{"compound": "mixed H/I-terminated Si(111), made from the one-H-per-top-Si-atom surface by replacing 2.6 H per nm² with I", "system": "removal of one surface atom as SiI(g), 1.15 nm² cell", "method": "RPBE//r2SCAN+rVV10", "remark": "not checked against measurements; an upper bound", "removal energy (at the easiest site found, with any ligands taken from the surface) [eV]": 5.15}
{"compound": "Cu(111) slab, initially bare, with F surface coverage of 4.6 atoms per square nanometre", "system": "removal of one surface atom as CuF(g), 0.66 nm² cell", "method": "RPBE//r2SCAN+rVV10", "remark": "not checked against measurements; an upper bound", "removal energy (at the easiest site found, with any ligands taken from the surface) [eV]": 2.74}